Calculated properties

* ordered Mg0.5Zn0.5O (P3m1), (11-20) surface plane, 8.2 Å film: PET-MAD-S 1.6+D3(BJ) (machine-learned potential) γ_surf 1.57 J m⁻²
* Cd2SSe (P3m1), (11-20) surface, 8.6 Å film: revTPSS ionisation energy 6.02 eV
* HfZrO4 (Pmmn), (100) surface, 3.6 Å film: DFT-PBEsol calculated bandgap energy 3.66 eV
* O2 W1 (Cmcm), point defect V_W^0, 24-atom cell: DFT-PBE density of electronic states g(E) within roughly 0.4 eV on either side of the Fermi level 0.839 states/eV per atom